Simulation summary

formula  symmetry  method  theoretical lowest direct bandgap [eV]
BaHI (barium hydride iodide)  P4/nmm, No. 129  GW (G0W0@LDA)  3.797